Q: What does a mean-field microkinetic model on optB88-vdW//rev-vdW-DF2 (worse than guessing on published processes) give for a two-step thermal ALD cycle Cu(hfac)(cod) → NH3 depositing Cu on Cu(111) (doses: 10 Pa for 2 s then 100 Pa for 10 s, with 5 s purges, cod: 1,5-cyclooctadiene, hfac: hexafluoroacetylacetonate) (remark: this model missed its lab check; the precursor already loosens a ligand as it lands; the model has no sink for the precursor's carbon, so any that stays limits growth; saturation is unsure, as dense layers rebuild the surface; no growth of Cu, with solid C favoured; that may be false, as this functional puts deposition too far uphill; a gap in growth may be false, as a full layer can jam in the model)?
A: The net growth per cycle (GPC) of Cu at 400 °C is 0.00 atoms/nm².